Simulation summary

Within r²SCAN-D4//ωB97X-D3(BJ), gaseous Se(NH2)(NEt2) (name: amido(diethylamido)selenium) (remark: not checked against measurements; the ion is at best metastable) is found to have an adiabatic ionisation potential (AIP) of 6.97 eV, an adiabatic electron affinity (EA_a) of 0.20 eV and a negative-ion vertical detachment energy of 1.48 eV.
gaseous Cr(CO)4(NMe3) (name: tetracarbonyl(trimethylamine)chromium) was studied in r²SCAN-D4//ωB97X-D3(BJ) (remark: not checked against measurements; the double hybrid and the other functionals disagree; a ground state's spin is unsure), where its adiabatic ionisation potential (AIP) equals 7.29 eV.
gaseous SbMe2(NiPr2) (name: (diisopropylamido)dimethylantimony) was studied in B2GP-PLYP-D3(BJ)//ωB97X-D3(BJ) (remark: not checked against measurements; the ion is at best metastable), where its adiabatic ionisation potential (AIP) equals 6.97 eV, its adiabatic electron affinity (EA_a) equals -0.63 eV and its negative-ion vertical detachment energy equals 0.83 eV.
gaseous GaMe2(hmds) (name: (bis(trimethylsilyl)amido)dimethylgallium) was studied in B2GP-PLYP-D3(BJ)//ωB97X-D3(BJ) (remark: not checked against measurements), where its adiabatic ionisation potential (AIP) equals 7.70 eV, its adiabatic electron affinity (EA_a) equals 0.12 eV and its negative-ion vertical detachment energy equals 1.29 eV.
gaseous V(NtBu)Cl2 (name: (tert-butylimido)dichlorovanadium) was studied in ωB97M-V//ωB97X-D3(BJ) (remark: not checked against measurements), where its adiabatic ionisation potential (AIP) equals 8.71 eV.
Within CCSD(T)//ωB97X-D3(BJ), gaseous Mn(NH2)(CO)3 (name: amidotricarbonylmanganese) (remark: not checked against measurements; a large triples correction; a ground state's spin is unsure) is found to have an adiabatic ionisation potential (AIP) of 7.30 eV.
Within ωB97M-V//ωB97X-D3(BJ), gaseous VCl2(NEt2) (name: dichloro(diethylamido)vanadium) (remark: not checked against measurements; a structure keeps a stray imaginary mode) is found to have an adiabatic ionisation potential (AIP) of 8.01 eV.
Within r²SCAN-D4//ωB97X-D3(BJ), gaseous BH(tBu)2 (name: bis(tert-butyl)borane) is found to have an adiabatic ionisation potential (AIP) of 8.41 eV.
Within r²SCAN-D4//ωB97X-D3(BJ), gaseous RhF3 (name: rhodium trifluoride) (remark: not checked against measurements; a ground state's spin is unsure; this method's vertical and adiabatic electronic energies are in an impossible order, so at least one is poor) is found to have an adiabatic ionisation potential (AIP) of 11.28 eV.
Within CCSD(T)//ωB97X-D3(BJ), gaseous TeH(NiPr2) (name: (diisopropylamido)hydridotellurium) (remark: not checked against measurements; the ion is at best metastable) is found to have an adiabatic ionisation potential (AIP) of 7.15 eV.
gaseous TeH(OtBu) (name: (tert-butoxo)hydridotellurium) was studied in CCSD(T)//ωB97X-D3(BJ) (remark: not checked against measurements; the ion is at best metastable), where its adiabatic ionisation potential (AIP) equals 7.99 eV.